formula & space group & functional & result \\
\hline
Cu2ZnSiTeS3 & Cm & r2SCAN & Te 5s-band center vs. VBM (occupied states) -11.77 eV; occupation n_5p per Te atom 4.7; Te 5p-band center vs. VBM (occupied states) -3.22 eV; occupation n_3p per S atom 4.9; S 3p-band center vs. VBM (occupied states) -4.56 eV \\
Ba7Sr5Mo4N16 & P21 & r²SCAN shifted to the HSE06 gap & refractive index extrapolated to infinite wavelength 2.33; high-frequency dielectric constant ε∞ 5.42; RI at 589 nm 2.46; long-wavelength Δn 0.032; double refraction for 589 nm light 0.039; Abbe number 12 \\
ZrTaFeRu & P4mm & r2SCAN & density of electronic states at εF 0.47 per eV per atom \\
K2Ge2Se5 & P21/m & r²SCAN+rVV10 & electron effective mass for density of states calculations 0.59 m_0; conduction-band effective DOS at 300 K 1.1e+19 cm^-3; energy separation to the next conduction band 0.22 eV; effective mass (holes) 2.6 m_0; density-of-states mass md* for holes 5.8 m_0; valence band effective density of states Nv at 300 K 3.5e+20 cm^-3 \\
BiScTe3 & R3m & HSE06 & calculated minimum direct band gap 1.44 eV; calculated electronic band gap Eg with SOC included 0.00 eV \\
KNa3Zn2Ge2 & Pm & HSE06 & calculated energy gap 0.18 eV \\
Sc2GaGe & Amm2 & r2SCAN & imaginary dielectric function ε2 (interband only) at 3 eV 12; imaginary dielectric function ε2 (interband only) at 5 eV 12 \\
Ba4CaSn3O12 & Im-3m & r2SCAN & density of electronic states at εF 0.49 per eV per atom \\
NaMnPdO4 & Imma & r²SCAN+U & c-axis electron effective mass 0.80 m_0; electron effective mass me* along the a direction 0.85 m_0; electron effective mass along the b axis 1.4 m_0 \\
Y4N2S3 & Pnnm & r²SCAN shifted to the HSE06 gap & index of refraction along a at a wavelength of 589 nm 2.55; b-axis refractive index at 589 nm 2.65; real part of the refractive index for E ∥ c at 589 nm 2.59 \\
Sc3Hf2Cu3 & Immm & r2SCAN & average Bader charge of Sc 1.47 e; average Bader charge of Hf 0.04 e; average Bader charge of Cu -1.50 e \\
TlAuCl2F2 & C2/c & r²SCAN+rVV10 & mean Bader atomic volume of thallium 30.1 Å^3; mean Bader atomic volume of gold 19.3 Å^3; mean Bader atomic volume of chlorine 27.7 Å^3; mean Bader atomic volume of fluorine 14.8 Å^3 \\
Ra2InO3F & P4/nmm & r2SCAN & formation energy -2.71 eV/atom \\
Ni3Ge2 & Pnma & r2SCAN & resistivity–mean free path product along the worst axis 21.3 ×10⁻¹⁶ Ω m² \\
Ba3CaIrO6 & R-3c & r2SCAN & local magnetic moment on Ir 0.47 μ_B \\
Ca10InNb5O24 & P1 & HSE06 & calculated electronic band gap Eg with SOC included 4.50 eV \\